{"formula": "β-trisilicon tetranitride", "sg": "P6₃/m, #176", "case": "P_Si-P_Si associate, net spin 1 μB at charge +1 and 0 μB at charge 0, in a metastable form at charge +1", "xc": "DFT-HSE06", "remark": "it has rearranged away from the named sites; one charge is never the lowest (negative U); such barriers missed their lab check, and real ones can be far lower", "Marcus electron-capture barrier, q = +1 [eV]": 1.29, "classical thermal barrier for hole capture from the 1D configuration-coordinate model, starting charge state 0 [eV]": 0.06, "Marcus activation energy for hole capture by the defect in charge state 0 [eV]": 0.02}
{"formula": "amorphous InGaZnO_x (In/Ga/Zn molar ratio 3/2/1)", "case": "In atom (with a share of the trapped electrons; neighbours O at 2.22, 2.23, 2.27, 2.43 and 2.58 Å; nearest metal Ga at 2.88 Å; 1.66 Å from the defect) at an O vacancy (charge 0; the missing O was bonded to 1 In and 2 Ga; nearest metals In at 1.7 Å, Ga at 1.8 Å, Ga at 2.6 Å, Ga at 3.1 Å and In at 3.8 Å)", "xc": "HSE06 on r2SCAN geometries", "remark": "such values missed their lab check, which had only other elements; a learned potential made the glass", "¹¹⁵In C_Q [MHz]": 105, "asymmetry parameter of the nuclear quadrupole interaction": 0.69}
{"formula": "otherwise clean InP(110)", "case": "reaction SiH3* → SiH2* + H* (decomposition of an adsorbed fragment; the group's H moves to a surface P atom that is three or more bonds from its site, and its Si atom bonds to a surface In atom that is two bonds from its site) at two bonded surface atoms (In-SiH3 and P-H), 1.47 nm² cell", "xc": "transition-state theory on r2SCAN+rVV10", "remark": "this method missed its lab check on barriers", "log k (base 10, s⁻¹), 400 °C": 2.2, "log k (base 10, s⁻¹), 550 °C": 4.1, "log k (base 10, s⁻¹), 700 °C": 5.3}
{"formula": "hydroxylated α-cristobalite SiO₂(101) (single silanols, 4.9 OH/nm²)", "case": "band of the Si-O stretch of OH bonded to Si (2 modes per cell) at the reacting site before the step Hf-O-H* + SiH(NMe2)3 → Hf-O-SiH(NMe2)2* + HNMe2 (earlier: HfCl4 binds at O-H and loses Cl as HCl, then H2O replaces the grafted group's Cl with OH, releasing HCl (three times)), 1.6 nm² cell", "xc": "DFT-PBEsol", "remark": "not checked against measurements; rough, from few k-points", "per-cell infrared absorption intensity summed over x and y in the surface plane [km/mol]": 180}
{"formula": "wurtzite AlN", "sg": "P63mc", "case": "C on N's site next to Zr on Al's site, charge +1, spin 1/2, about C3v symmetry, nucleus: C with 3 Al at 1.97 Å and 1 Zr at 2.10 Å, part of the defect and with the most spin", "xc": "DFT-HSE06", "isotropic ¹³C hyperfine coupling constant [MHz]": 49.2, "anisotropic ¹³C HFC A_aniso (A∥ = A_iso + 2A_aniso) [MHz]": 59.5, "atomic spin population (Voronoi partitioning) [electrons]": 0.654, "s contribution to the site's PAW-sphere spin magnetisation [electrons]": 0.018, "local p-channel spin population (PAW-sphere projection) [electrons]": 0.338}
{"formula": "a-Zr₂Al₂O₇", "case": "one H2 molecule", "xc": "transition-state theory on r2SCAN+rVV10", "remark": "not checked against measurements; a learned potential made the glass; for the intact gas, which may also react with the glass; uncertain by an order of magnitude or more; a real film may be far more permeable; in some cells one of the path's saddles is unconfirmed, so the barrier may be too low, or a lower path may be missing, or the gas reacts beyond the saddle, or the gas only turns or shifts at the saddle", "lg P at 25 °C (permeability P in mol/(m·s·Pa), dilute permeant, median over 5 cells)": -54.4, "lg P at 200 °C (permeability P in mol/(m·s·Pa), dilute permeant, median over 5 cells)": -39.4, "lg P at 400 °C (permeability P in mol/(m·s·Pa), dilute permeant, median over 5 cells)": -31.8}
{"formula": "amorphous Ga-Zn oxide (Ga:Zn = 1:5)", "case": "O atom (neighbours Zn at 1.95 Å (which has 4 O), Zn at 1.97 Å (4 O), Zn at 2.00 Å (4 O), Zn at 2.14 Å (4 O)), defect-free, quenched sample 5", "xc": "r2SCAN ΔSCF", "remark": "not checked against measurements; a learned potential made the glass", "O 1s core-level shift (CLS) from the mean O binding energy in the pristine film [eV]": -0.19}
{"formula": "Mg atom inserted into amorphous ZrO₂", "case": "charge +2, mean over cells", "xc": "PBEsol on r2SCAN geometries", "remark": "not checked against measurements; a learned potential made the glass", "ΔE‡ for 10 Å migration from the lowest-energy site [eV]": 2.91}
{"formula": "Ru(tmm)(CO)₃* → Ru(CO)₃* + tmm* on Ru(101̄5) precovered with 11.8 H per nm²", "case": "1.69 nm² cell, tmm: trimethylenemethane", "xc": "r2SCAN+rVV10//rev-vdW-DF2", "remark": "the same calculation in rev-vdW-DF2 missed its lab check on clean surfaces' barriers; a ligand is bound by another atom than usual", "forward barrier Ea,fwd, referenced to the adsorbed reactant [eV]": 0.86}
{"formula": "zinc-blende GaAs", "sg": "F-43m", "case": "Ga on As's site next to S on As's site, charge -1", "xc": "DFT-r2SCAN", "net atomic charge from Bader analysis for one Ga atom 1.4 Å from the center of the defect [e]": 0.49, "net atomic charge from Bader analysis for one Ga atom 2.0 Å from the center of the defect [e]": -0.04, "2-atom average QTAIM charge for the lower-valued of 2 kinds of Ga site 3.1 Å from the defect centre [e]": 0.45, "average Bader charge of 2 Ga atoms 3.1 Å from the defect center (higher-valued of 2 types at that distance) [e]": 0.75, "average Bader charge of 2 As atoms 3.4 Å from the defect center [e]": -0.66, "net Bader charge of one gallium atom located 4.2 Å from the center of the defect, for the lower-valued of 2 kinds of site there [e]": 0.44}
{"formula": "F on O's site in a stack of monoclinic HfO2(010) between TiN(001) electrodes with 3.7 more O per nm²", "case": "4.7 Å from the electrode's outer plane at interface 1, in the monoclinic HfO2, at a site bonded to 3 Hf, 9.4×10¹³ per cm²", "xc": "DFT-HSE06", "remark": "one site in one model; includes a wider rearrangement of the stack; not checked against measurements", "defect formation energy for electrons exchanged with the electrode Fermi level, with respect to F₂ and O₂ molecules [eV]": -0.26}
{"formula": "ordered Hf₀.₅Zr₀.₅O₂", "sg": "Pc, #7", "case": "Co_Hf defect, polar orthorhombic phase, Hf and Zr in alternate (001) planes, charge 0, spin 5/2, about C1 symmetry, nucleus: O with 1 Hf at 2.02 Å, 1 Co at 2.09 Å and 1 Zr at 2.12 Å, 2.09 Å from the atom with the most spin", "xc": "DD-PBE0 on HSE06 geometries", "remark": "a lower, rearranged state exists", "a_iso(¹⁷O) [MHz]": -12.0, "¹⁷O dipolar hyperfine coupling T (A∥ = a_iso + 2T) [MHz]": -3.65, "¹⁷O quadrupolar coupling constant CQ [MHz]": -2.35, "atomic spin population (Voronoi partitioning) [electrons]": 0.140}
{"formula": "NiF2(110)", "case": "reaction Ni* + 2 F* + H2(g) → Ni vacancy + NiHF(g) + HF(g) at a top Ni atom (originally bonded to 5 F), 1.20 nm² cell", "xc": "rev-vdW-DF2//r2SCAN+rVV10", "remark": "r2SCAN+rVV10 missed its lab check on which materials etch; a structure isn't fully relaxed; its electronic state is in doubt", "ΔE_rxn per atom removed (overall reaction) [eV]": 5.19}
{"formula": "yttrium aluminum garnet (Y₃Al₅O₁₂)", "case": "Pd_Al defect, on the 16a site with 6 O neighbours at a mean 1.92 Å, with the pure elements as reservoirs", "xc": "rev-vdW-DF2 with HSE06 band edges", "remark": "not checked against measurements", "defect formation energy E^f for a mid-gap Fermi level [eV]": 8.02, "preferred defect charge q with the electron chemical potential at mid-gap [e]": 1}
{"formula": "indium gallium oxide (amorphous, 1 In per 2 Ga)", "case": "O atom (bonded to 1 In and 2 Ga; to 2 In and 2 Ga without the defect; 3.63 Å from the defect) at an O vacancy holding one H (charge -1; as H on metal; the missing O was bonded to 1 In and 3 Ga; nearest metals Ga at 1.7 Å, Ga at 1.9 Å, Ga at 2.2 Å, In at 2.5 Å and Ga at 3.4 Å)", "xc": "DFT-r2SCAN", "remark": "not checked against measurements; a learned potential made the glass; it may ionize in a larger cell; metals trap two of the electrons, and in HSE06 such forms are almost never as stable as charge +1; without the cell's charged background, about 0.2 eV higher per unit of positive charge; with the core hole its sign may differ", "initial-state oxygen 1s core-electron binding energy minus its mean value in the film without defects [eV]": -0.37, "initial-state contribution to the O 1s binding energy shift, referenced to the same atom with no defect present [eV]": -0.58}
{"formula": "hydroxylated monoclinic ZrO2(001), with 7.5 bridging OH per nm²", "case": "surface O atom (bonded to H and 2 Zr, and to Al of the adsorbate; 0.1 Å above the adsorbate-free surface's top heavy atom) beside the adsorbed product of the step O-H* + AlMe2Cl → O-AlMeCl* + CH4, coverage 0.93 per nm²", "xc": "r2SCAN+rVV10", "remark": "the product may have lower forms", "d(O–H) [Å]": 0.96, "distance from O to its nearest bonded Zr neighbour [Å]": 2.20, "longest O–Zr bond length [Å]": 2.34, "O(surface)-Al(adsorbate) bond distance [Å]": 1.96}